First-principles data

[r2SCAN] CaY₂Pt₃ [P4/mmm]: imaginary part of the interband dielectric function at 0.5 eV = 31, imaginary part of the interband dielectric function at 0.75 eV = 9.7, imaginary part of the interband dielectric function at 1 eV = 5.6, imaginary part of the interband dielectric function at 1.25 eV = 11, imaginary part of the interband dielectric function at 1.5 eV = 16, imaginary part of the interband dielectric function at 2 eV = 12
[r2SCAN+U+rVV10 shifted to the HSE06 gap] SrMnSn₂Br₈ [P2/m]: direct absorption onset at α = 1 μm⁻¹ = 3.39 eV, calculated absorption onset energy minus bandgap = 0.18 eV, direct absorption onset at α = 10 μm⁻¹ = 3.81 eV, direct absorption coefficient at 589 nm = 0.00 per μm, theoretical maximum power conversion efficiency of a 0.5 μm thick solar cell from direct absorption = 1.7 %
[r2SCAN+U] Tl₂ZnMnF₆ [Fm3̄m]: volume per atom = 14.6 Å^3/atom
[r2SCAN+rVV10] SrPtBi₂ [Cmmm]: bare plasma frequency ω_pl = 2.93 eV, √⟨v_F²⟩ = 7.32 ×10⁵ m/s, ρ_0λ product = 45.6 ×10⁻¹⁶ Ω m², ħω_p,min = 2.66 eV, ħω_p (max) = 3.35 eV, resistivity scaling figure of merit ρλ for the best axis = 37.0 ×10⁻¹⁶ Ω m²
[r2SCAN] AgGaGeS₄ [P1]: volume per atom = 23.0 Å^3/atom
[r2SCAN] Ti₃Rh₅Pd [P6₃/mcm]: electric field gradient V_zz at Ti = 2.08 ×10²¹ V/m², EFG asymmetry (Ti) = 0.50, magnitude of the Ti quadrupole coupling constant = 12.4 MHz, maximum titanium nuclear quadrupole resonance (NQR) frequency = 2.59 MHz, electric field gradient V_zz at Pd = -1.49 ×10²¹ V/m², EFG asymmetry (Pd) = 0.00
[r2SCAN] Ta6Mn5Co [Immm]: magnetisation μ_0M = 0.11 T, Fermi-level spin polarization = 8 %
[r2SCAN] EuAm₃V₄O₁₆ [P4̄m2]: nearest-neighbour V–O distance = 1.70 Å, nearest-neighbour Am–O distance = 2.35 Å, nearest-neighbour Eu–O distance = 2.38 Å